[r²SCAN+rVV10] (2×2)-O/Ru(0001) (0.25 ML, hcp hollow), surface Ru atom (bonded to 9 Ru, and to Si of the adsorbate; 1.2 Å below the adsorbate-free surface's top heavy atom) beside reacted SiBr4 (split into Br2Si (on O and Ru) and 2 × Br (on Ru)), coverage 0.99 per nm² (remark: other products may be lower): shortest Ru–Ru bond = 2.57 Å, Ru-Ru bond length (max) = 2.75 Å, substrate–adsorbate bond distance d(Ru–Si) = 2.38 Å